DFT results

With DFT (LDA), we obtain for CoFeLa2Si2 (#115) (remark: doubtful: it includes the strain energy of another functional's geometry) a formation energy from the elements of -0.71 eV atom⁻¹.

Calculations on Al2LuYO6 (#164) with revPBE (remark: doubtful: it includes the strain energy of another functional's geometry) yield a formation energy from the elements of -3.01 eV atom⁻¹.

With PET-OMat-S (machine-learned potential), we obtain for Al5InP2As4 (#25) a formation energy from the elements of -0.46 eV atom⁻¹.

With PW91, we obtain for InAuNa2P2 (#115) a formation energy from the elements of -0.25 eV atom⁻¹.